gas-phase dissociative ionization e⁻ + Et2S2 → CH3CH2SS + C2H5⁺ + 2 e⁻, parent molecule: diethyl disulfide by PBE0-D3(BJ)//ωB97X-D3(BJ) (remark: not checked against measurements) => thermodynamic energy threshold E_thr at 0 K 10.53 eV
the gas-phase dissociative electron attachment e⁻ + CH2=CF → CF + CH2⁻, parent molecule: 1-fluorovinyl radical by CCSD(T)//ωB97X-D3(BJ) (remark: not checked against measurements) => thermodynamic energy threshold E_thr at 0 K 4.66 eV
the gas-phase dissociative ionization e⁻ + SnMe3(OH) → SnMe3 + OH⁺ + 2 e⁻ by PBE0-D3(BJ)//ωB97X-D3(BJ) (remark: not checked against measurements) => thermodynamic energy threshold E_thr at 0 K 16.90 eV
formation of the WFCl3⁺/F⁻ ion pair in electron collisions with free WF2Cl3 molecules by PBE0-D3(BJ)//ωB97X-D3(BJ) (remark: not checked against measurements) => thermodynamic energy threshold E_thr at 0 K 9.45 eV
electron ionization of gaseous SnH3(NCO) with neutral loss of SnH3 to leave NCO⁺ and 2 free electrons by CCSD(T)//ωB97X-D3(BJ) (remark: not checked against measurements) => thermodynamic energy threshold E_thr at 0 K 15.62 eV
gas-phase dissociative ionization e⁻ + tBuF → CH3CFCH3 + CH3⁺ + 2 e⁻, parent molecule: tert-butyl fluoride by B2GP-PLYP-D3(BJ)//ωB97X-D3(BJ) (remark: this method's mean absolute error is over its lab check's limit) => thermodynamic energy threshold E_thr at 0 K 13.48 eV
gas-phase dissociative electron attachment e⁻ + GeH2(OMe2) → GeH2⁻ + Me2O by r2SCAN-D4//ωB97X-D3(BJ) (remark: not checked against measurements) => thermodynamic energy threshold E_thr at 0 K -0.53 eV
gas-phase dissociative electron attachment e⁻ + CoCp(CO) → CoCp⁻ + CO by ωB97M-V//ωB97X-D3(BJ) (remark: not checked against measurements; a structure keeps a stray imaginary mode) => thermodynamic energy threshold E_thr at 0 K 1.09 eV
gas-phase dissociative ionization e⁻ + Ru(CO)2(PMe3) → Ru(CO)(PMe3) + CO⁺ + 2 e⁻ by PBE0-D3(BJ)//ωB97X-D3(BJ) (remark: not checked against measurements; a ground state's spin is unsure) => thermodynamic energy threshold E_thr at 0 K 16.02 eV
the gas-phase dissociative ionization e⁻ + MnO2 → MnO⁺ + O + 2 e⁻ by ωB97M-V//ωB97X-D3(BJ) (remark: not checked against measurements; unsure, as CCSD(T) disagrees; spin-contaminated) => thermodynamic energy threshold E_thr at 0 K 12.35 eV
gas-phase FeH⁺ production via e⁻ + FeH(CO) → FeH⁺ + CO + 2e⁻ by ωB97M-V//ωB97X-D3(BJ) (remark: not checked against measurements) => thermodynamic energy threshold E_thr at 0 K 8.74 eV
the gas-phase dissociative electron attachment e⁻ + GeMe2I2 → GeMe2I⁻ + I by B2GP-PLYP-D3(BJ)//ωB97X-D3(BJ) (remark: not checked against measurements) => thermodynamic energy threshold E_thr at 0 K 0.78 eV
gas-phase dissociative ionization e⁻ + CH2(SiMe3)2 → (CH3)2SiCH2Si(CH3)3⁺ (rearranged) + CH3 + 2 e⁻, parent molecule: bis(trimethylsilyl)methane by ωB97M-V//ωB97X-D3(BJ) (remark: not checked against measurements) => thermodynamic energy threshold E_thr at 0 K 9.55 eV
gas-phase ion-pair formation e⁻ + ZrCp(NH2) → Zr(NH2)⁺ + Cp⁻ + e⁻ by B2GP-PLYP-D3(BJ)//ωB97X-D3(BJ) (remark: not checked against measurements) => thermodynamic energy threshold E_thr at 0 K 8.86 eV
EI fragmentation of gaseous Fe(NO) to Fe⁺ (Fe(NO) + e⁻ → Fe⁺ + NO + 2e⁻) by r2SCAN-D4//ωB97X-D3(BJ) (remark: not checked against measurements; a ground state's spin is unsure) => thermodynamic energy threshold E_thr at 0 K 9.67 eV
the gas-phase dissociative ionization e⁻ + TaF5(PH3) → TaF5 + PH3⁺ + 2 e⁻ by B2GP-PLYP-D3(BJ)//ωB97X-D3(BJ) (remark: not checked against measurements) => thermodynamic energy threshold E_thr at 0 K 10.37 eV
the gas-phase dissociative electron attachment e⁻ + CoCl2(C2H4) → CoCl(C2H4)⁻ + Cl by r2SCAN-D4//ωB97X-D3(BJ) (remark: not checked against measurements) => thermodynamic energy threshold E_thr at 0 K 1.89 eV
the gas-phase dissociative electron attachment e⁻ + PbF4 → PbF3 + F⁻ by B2GP-PLYP-D3(BJ)//ωB97X-D3(BJ) (remark: not checked against measurements) => thermodynamic energy threshold E_thr at 0 K -0.39 eV
gas-phase DI channel e⁻ + HfF2Cl2 → 2e⁻ + HfF2Cl⁺ + Cl by PBE0-D3(BJ)//ωB97X-D3(BJ) (remark: not checked against measurements) => thermodynamic energy threshold E_thr at 0 K 13.17 eV
gas-phase dissociative ionization e⁻ + HfMeF3 → HfMeF2⁺ + F + 2 e⁻ by PBE0-D3(BJ)//ωB97X-D3(BJ) (remark: not checked against measurements) => thermodynamic energy threshold E_thr at 0 K 14.24 eV
formation of the AsOF⁺/F⁻ ion pair in electron collisions with free AsOF2 molecules by B2GP-PLYP-D3(BJ)//ωB97X-D3(BJ) (remark: not checked against measurements) => thermodynamic energy threshold E_thr at 0 K 10.27 eV
gas-phase dissociative ionization e⁻ + Se(vinyl) → Se⁺ + C2H3 + 2 e⁻ by PBE0-D3(BJ)//ωB97X-D3(BJ) (remark: not checked against measurements) => thermodynamic energy threshold E_thr at 0 K 13.00 eV
the gas-phase dissociative ionization e⁻ + EtCpH → C5H5⁺ (SMILES [C]1=CC=CC1) + C2H5 + 2 e⁻, parent molecule: 1-ethylcyclopentadiene by r2SCAN-D4//ωB97X-D3(BJ) (remark: a ground state's spin is unsure) => thermodynamic energy threshold E_thr at 0 K 12.57 eV
gas-phase dissociative ionization e⁻ + SiHMeCl2 → SiMeCl2⁺ + H + 2 e⁻ by B2GP-PLYP-D3(BJ)//ωB97X-D3(BJ) (remark: not checked against measurements) => thermodynamic energy threshold E_thr at 0 K 11.06 eV